Calculated properties

With HSE06, we obtain for Na2CsSbSe4 (I-42m, tetragonal) (under uniaxial strain of +1.6% in the [100] direction, other dimensions fixed) a mean distance to the nearest neighbour of 2.754 Å, a shortest distance from Se to its first shell of neighbours of 2.480 Å and a longest distance from Se to its first shell of neighbours of 2.480 Å.
Calculations on SnCdSTe (R3m, rhombohedral) with r2SCAN0 (remark: doubtful: it includes the strain energy of another functional's geometry) yield an energy relative to the P21/m order of -1.116 meV/atom.